First-principles data

compound  space group  case  functional  remark  result
zinc-blende SiGe  F-43m  interstitial Si, an ordered alloy, charge -1, spin 1/2, about C1 symmetry, nucleus: Si with 1 Si at 2.35 Å and 3 Ge at 2.41 Å, 4.34 Å from the atom with the most spin  r²SCAN on HSE06 geometries  the state is in doubt; probably depends on the cell's size; the isotropic part lacks core polarization  isotropic ²⁹Si hyperfine coupling a -108 MHz; axial ²⁹Si hyperfine coupling b (A∥ = a + 2b) -2.69 MHz
a-Si₃N₄ with an areal density of 4.3 per nm² for NH₂ and 4.3 per nm² for NH  -  reaction N-H* + Ru(tmm)(CO)3 → N-Ru(CO)3(tmm·H)* (Ru(tmm)(CO)3 = tricarbonyl(trimethylenemethane)ruthenium), 1.16 nm² cell, gas at 10 Pa  transition-state theory on ωB97M-V//r²SCAN+rVV10  r2SCAN+rVV10 missed its lab check on sticking probabilities; its edge-sharing tetrahedra may be unusually reactive; one patch of a glass that a learned potential made; the adsorbed and transition states count from slightly different forms of the surface; the reference surface relaxed to a lower form; the saddle may be that of another motion; the slab has a lower form; with estimated vibrations  Arrhenius activation energy of the reaction from the adsorbed state (250 °C) 1.24 eV; log10 of the rate constant of the reaction from the adsorbed state in s⁻¹ (250 °C) 0.7; log10 of the forward rate per site in s⁻¹, ignoring the reverse reaction (250 °C) -6.3
low-density a-InGaZnO₄ (ρ = 5.53 g/cm³)  -  O atom (bonded to 3 In and 1 Zn; 2.91 Å from the defect) at an O vacancy holding one H (charge +1; as H on metal; the missing O was bonded to 2 In and 1 Zn; nearest metals In at 2.1 Å, In at 2.1 Å, Zn at 2.7 Å, Zn at 3.6 Å and Zn at 3.6 Å)  r²SCAN  not checked against measurements; a learned potential made the glass; without the cell's charged background, about 0.2 eV higher per unit of positive charge; with the core hole its sign may differ  initial-state O 1s binding-energy shift (relative to its element's mean in the defect-free film) -0.08 eV; initial-state O 1s binding-energy shift (relative to the same atom without the defect) 0.12 eV
Au₂Na  Fd3̄m  r2SCAN structure  HSE  -  mean Fermi velocity 11.5 ×10⁵ m/s
AlN(101̄0) surface carrying 13.0 adsorbed fluorine atoms per nm², with no adsorbates beforehand  -  reaction HF(g) → F(surface) + 1/2 H2(g), 0.93 nm² cell  r²SCAN+rVV10  not checked against measurements; a rebuilt layer, which a real surface needn't reach; not fully relaxed  mean reaction energy (from zero up to this coverage) -1.27 eV
elementary step CH₃CHCHC* + * → CH₂CHCHC* + H* on Ni(111)  -  -  rev-vdW-DF2  -  C-H distance in the transition state (breaking bond) 1.34 Å; magnitude of the transition state's imaginary frequency (rigid slab) 464 cm-1; net Bader charge on the adsorbate in the transition state -0.52 e; zero-point correction to the forward barrier -0.12 eV
the reaction Rh(C2H4)(Cp)* → Rh(C2H4)* + (Cp)* on Rh(111)  -  -  RPBE//rev-vdW-DF2  DFT didn't follow the whole path  activation barrier from the adsorbed reactant 0.04 eV
bare W(110)  -  tetrakis(dimethylamido)hafnium adsorbed on a full inhibitor layer of trichloro(propyl)silane (bound by Si(nPr)Cl3 → SiC3H7* + 3 Cl*; 1.3 per nm²), less one molecule per cell,, 1.48 nm² cell, gas at 10 Pa  transition-state theory on rev-vdW-DF2//r²SCAN+rVV10  not checked against measurements; the inhibitors move aside, over an unknown barrier; with estimated vibrations  log10 of the equilibrium fractional coverage by the intact molecule, ignoring reactions (250 °C) 0.0
Mo(110) with a half-monolayer (2×1) array of O adatoms in 3-fold hollow positions  -  reaction MeOH → OMe* + H* (dissociative adsorption), 1.12 nm² cell  rev-vdW-DF2//r²SCAN+rVV10  r2SCAN+rVV10 missed its lab check on barriers  activation barrier (from the adsorbed state) 0.31 eV; transition-state energy (relative to the separated reactants) -0.55 eV; reverse barrier 0.27 eV
intermediate in the aqueous cleavage of the Ti-N bond of Ti(NH2)3-NHTi(NH2)3 (a cluster model of a nitrogen-rich nitride of Ti) by F⁻  -  3 further explicit waters, etchant at 1 mol/L, a path on which the metal first binds the new group; at this point: with the bond whole and a new group other than water on the metal  B3LYP-D4/C-PCM  -  Ti-N distance (bond to the leaving group) 2.178 Å
decomposition of adsorbed Al(CH₃)₃Cl to adsorbed Al(CH₃)₂Cl and adsorbed CH₃ on Al/Ir-terminated IrAl(110)  -  -  r²SCAN+rVV10//rev-vdW-DF2  the same calculation in rev-vdW-DF2 missed its lab check  activation barrier from the adsorbed reactant 0.10 eV
diamond cubic silicon  -  Cl_Si defect, charge +2, spin 1/2, about C2v symmetry, nucleus: Si with 4 Si at 2.35 to 2.36 Å, 5.68 Å from the atom with the most spin, mean of 2 alike  HSE  the isotropic part lacks core polarization  principal ²⁹Si hyperfine value (smallest in size) -11.1 MHz; principal ²⁹Si hyperfine value (middle in size) -11.7 MHz; principal ²⁹Si hyperfine value (largest in size) -13.2 MHz
polar orthorhombic (Pca21) Hf0.5Zr0.5O2 with Cr on 6.25% of the cation sites and compensating vacancies on 1.56% of the O sites  -  stress-free, one quasi-random Hf15Zr15Cr2O63 cell  r²SCAN+rVV10  not checked against measurements  Hill bulk modulus 208 GPa; Hill shear modulus 105 GPa
titanium aluminide (TiAl)  P4/mmm  vacancies created by randomly removing Al atoms, 5.9 per 100 lattice sites, or 12% of the Al sites  GGA-PBEsol  -  root-mean-square displacement of the atoms from their lattice sites 0.08 Å; largest principal strain against the perfect crystal at equal volume (in any cell, uncertain by up to 2 points) 2.1 %
MgO  Fm-3m  vacancy of Mg next to a vacancy of Mg, charge -2, spin 1, about D2h symmetry, nucleus: O with 6 Mg at 2.09 to 2.16 Å, 2.68 Å from the atom with the most spin, mean of 2 alike  DD-PBE0 on HSE06 geometries  -  isotropic ¹⁷O hyperfine coupling a -9.97 MHz; axial ¹⁷O hyperfine coupling b (A∥ = a + 2b) -7.50 MHz; quadrupole coupling eQVzz/h of ¹⁷O -1.61 MHz; net spin on the atom (in its Voronoi cell) 0.085 electrons
Ru(0001), with a quarter layer of O in hcp hollows (2×2)  -  B atom (bonded to 3 Cl, and to Ru of the surface) of intact adsorbed BCl3, coverage 0.99 per nm²  PBEsol ΔSCF on r²SCAN+rVV10 geometries  its lab check passed, but had no case like this; at best metastable, as a reacted form is lower  core-level B 1s binding energy (from the Fermi level, calibrated to one measured line) 191.17 eV
As dangling bond (backed by two Ga and one As) near the interface of Al2O3 on As-terminated GaAs(001)  -  1.6 Å into the GaAs from interface 2, the lower As-terminated (001) face of GaAs against Al2O3, total charge 0, reaction: As• + H2 → As-H + H  r²SCAN + harmonic transition-state theory  one path at one site in one model; the bonds that change differ from those named; the released atom ends up bonded, not free; only H's modes are counted, with one too many at the saddle; no tunnelling; not checked against measurements  kinetic isotope effect on the reverse rate, hydrogen over deuterium (at 125 °C) 2.4; kinetic isotope effect on the reverse rate, hydrogen over deuterium (at 400 °C) 1.5
Al₃YN₄  Cm  Asᵢ defect, an ordered alloy  HSE  this charge state isn't settled  distance from the As atom to its nearest neighbour, N (charge +3) 1.88 Å; distance from the As atom to its nearest neighbour, N (charge +1) 1.87 Å; distance from the As atom to its nearest neighbour, N (charge 0) 1.84 Å; distance from the As atom to its nearest neighbour, N (charge -2) 1.98 Å
freestanding (010)-oriented HfO₂ thin film 8 cation layers thick, cut from the ferroelectric orthorhombic Pca2_1 phase  -  polar axis c, with 2 × (O replaced by 2 F) on each face per 26 Å² cell  r²SCAN+rVV10  not checked against measurements  effective coordination number in cation layer 1 (counted from the surface, mean of both faces) 6.7; effective coordination number in cation layer 2 (counted from the surface, mean of both faces) 6.5; effective coordination number in cation layer 3 (counted from the surface, mean of both faces) 6.7; effective coordination number in cation layer 4 (counted from the surface, mean of both faces) 6.8
freestanding (111)-oriented ZrO₂ thin film 5 cation layers thick, cut from the ferroelectric orthorhombic Pca2_1 phase  -  polar axis c, with 4 H2O taken up on each face per 46 Å² cell  r²SCAN+rVV10  not checked against measurements  effective coordination number in cation layer 1 (counted from the polarization's positive face) 6.4; effective coordination number in cation layer 2 (counted from the polarization's positive face) 6.4; effective coordination number in cation layer 3 (counted from the polarization's positive face) 6.5; effective coordination number in cation layer 4 (counted from the polarization's positive face) 6.5; effective coordination number in cation layer 5 (counted from the polarization's positive face) 6.7
the gas-phase ion-pair formation e⁻ + TiF2(NH3) → TiF(NH3)⁺ + F⁻ + e⁻  -  -  ωB97M-V//ωB97X-D3(BJ)  not checked against measurements  thermochemical threshold energy at 0 K 9.00 eV
polar orthorhombic (Pca21) Hf0.5Zr0.5O2 with Y on 6.25% of the cation sites and compensating vacancies on 1.56% of the O sites  -  (001) film at -2% biaxial strain, one quasi-random Hf15Zr15Y2O63 cell, uniform polarization reversal with the polar and spacer layers swapping roles  LDA  the same calculation in r2SCAN+rVV10 missed its lab check; real films switch at far lower fields  intrinsic coercive field from the path's steepest slope (forward) 8.9 MV/cm; intrinsic coercive field from the path's steepest slope (backward) 6.8 MV/cm
hexagonal rhenium diboride  -  averaged over orientations, single crystal with fully diffuse surfaces  PBEsol + a Boltzmann size-effect model  not checked against measurements; its bulk resistivity comes from a calculation that missed its lab check  square-wire resistivity at 295 K (5 nm wide) 37.0 μΩ cm; square-wire resistivity at 295 K (10 nm wide) 22.8 μΩ cm; square-wire resistivity at 295 K (20 nm wide) 15.6 μΩ cm; square-wire resistivity at 295 K (50 nm wide) 11.4 μΩ cm
HCl adsorbed on bare α-Al2O3(1-102)  -  coverage 0.82 per nm², reacted: split into Cl (on Al) and H (on O), 1 Cl-H bond opened  rev-vdW-DF2//r²SCAN+rVV10  not checked against measurements; other products may be lower  reactive adsorption energy from the gas (negative if exothermic) -1.87 eV
reaction [RuF5]2(g) + 11 SiH2I2(g) → Ru2Si3(s) + 5/2 SiF4(g) + 11/2 SiI4(g) + 11 H2(g)  -  -  rev-vdW-DF2  this method missed its lab check, putting depositions too far uphill  electronic reaction energy -23.40 eV; reaction free energy with each gas at 1 bar (200 °C) -26.26 eV; reaction free energy with each gas at 1 bar (300 °C) -26.79 eV; reaction free energy with each gas at 1 bar (400 °C) -27.33 eV
amorphous SiO₂ with 4.1 OH/nm²  -  reaction Ru(PhEt)(Et-chd) → Ru(PhEt)* + Et-chd (Ru(PhEt)(Et-chd) = (1-ethyl-1,4-cyclohexadiene)(ethylbenzene)ruthenium) at a full inhibitor layer of trimethoxy(propyl)silane (bound by Si(nPr)(OMe)3 + H* → SiC5H13O2* + CH4O; 2.8 per nm²), 1.45 nm² cell, gas at 10 Pa  transition-state theory on rev-vdW-DF2//r²SCAN+rVV10  not checked against measurements; crowded by its periodic images; from a constrained structure, not a true saddle; one patch of a glass that a learned potential made; the slab has a lower form; with estimated vibrations  log10 of the rate constant of the reaction from the adsorbed state in s⁻¹ (250 °C) -46.4
hafnon (hafnium silicate)  -  C hopping between interstitial positions, path: the lowest for long-range travel along one line, charge -2  GGA-PBEsol  a rival form or path lies close; not checked against measurements  lowest principal value of the saddle's elastic dipole less the ground state's orientation average (positive if it expands the crystal) -21.9 eV; middle principal value of the saddle's elastic dipole less the ground state's orientation average (positive if it expands the crystal) -7.6 eV; highest principal value of the saddle's elastic dipole less the ground state's orientation average (positive if it expands the crystal) -0.2 eV
the gas-phase reaction TeHCl → Te + HCl  -  -  ωB97M(2)//PBE0-D3(BJ)  not checked against measurements; the products need a change of spin  activation enthalpy at 298 K (one step) 166.1 kJ/mol
VSi2  P6222  randomly placed Si vacancies, 12.2 per 100 lattice sites, or 18% of the Si sites, atoms at rest, averaged over directions  PBEsol + Kubo-Greenwood  not checked against measurements; the host has few or slow carriers, so it may be off severalfold; the lattice partly rebuilt itself on relaxing; a cell changed shape, which a film might not allow  residual resistivity 205 μΩ cm; residual resistivity per defect concentration 17 μΩ cm per % of sites
a-GaZnO (Ga:Zn = 1:1)  -  O atom (bonded to 2 Ga and 2 Zn; 3.47 Å from the defect) at an O vacancy holding one H (charge +1; as H on metal; the missing O was bonded to 2 Ga and 2 Zn; nearest metals Zn at 1.6 Å, Zn at 1.9 Å, Ga at 3.1 Å, Zn at 3.1 Å and Ga at 3.2 Å)  LAK on r²SCAN geometries  such values missed their lab check; a learned potential made the glass; includes a lasting rearrangement of the glass  quadrupole coupling C_Q of ¹⁷O -3.20 MHz
the gas-phase reaction SnMe3(nBu) → SnMe3 + nBu  -  -  PBE0-D3(BJ)  -  bond dissociation enthalpy at 298 K 266.7 kJ/mol; reaction entropy at 298 K and 1 bar 188 J/(mol K)
gaseous PbOCl2  -  name: dichlorooxolead  ωB97M-V without VV10//ωB97X-D3(BJ)  not checked against measurements  mean static electronic polarizability 11.4 Å³